Calculated properties

Ta2HfSe4 in Pnnm
functional: r2SCAN+rVV10
V/N: 20.1 Å^3/atom

Bi4Ag2Se7 in R-3m
functional: r2SCAN+rVV10
G: 17 GPa
elastic modulus: 45 GPa

LiGeO2 in Pccn
functional: r2SCAN
V/N: 12.5 Å^3/atom

Hf2MnZn3 in P63/mmc
functional: r2SCAN
net magnetization: 0.24 Bohr magnetons per atom

LaY2H6 in I4/mmm
functional: r2SCAN
theoretical density: 4.65 g/cm3
formation energy with respect to competing phases: 11 meV atom⁻¹
cohesive energy Ec: 3.68 eV atom⁻¹
DOS at EF: 0.25 per eV per atom

SrB2O5H2 in P2_1
functional: HSE06
calculated minimum vertical gap between the valence and conduction bands: 7.20 eV

NiZn2Ca4O2S5 in C2/m
functional: r2SCAN
V/N: 18.9 Å^3/atom

Sb2B9N9 in P321
functional: r2SCAN+rVV10
bulk elastic modulus: 99 GPa

Ta4Ge in P2
functional: r2SCAN
V/N: 17.5 Å^3/atom

In4C4PH12ClF12 in R3m
functional: r2SCAN
formation energy from the elements: -1.45 eV atom⁻¹

Ag2CuHf in Pmmn
functional: r2SCAN
V/N: 16.7 Å^3/atom

MgSb2S4(120) surface in Pbam
functional: r2SCAN+rVV10
surface formation energy: 0.20 J m-2